Q: What does HSE06 on r²SCAN geometries give for a Ga atom (with a share of the trapped electrons; neighbours O at 1.84, 1.86 and 1.92 Å; nearest metal Ga at 2.42 Å; 2.21 Å from the defect) at an O vacancy (charge 0; the missing O was bonded to 3 Ga; nearest metals Ga at 1.7 Å, Ga at 2.2 Å, Ga at 2.2 Å, Ga at 3.4 Å and Ga at 3.5 Å) in amorphous In-Ga oxide (In:Ga = 1:5) (remark: such values missed their lab check; a learned potential made the glass; includes a lasting rearrangement of the glass)?
A: The quadrupole coupling C_Q of ⁷¹Ga is -27.8 MHz and the field-gradient asymmetry η is 0.42.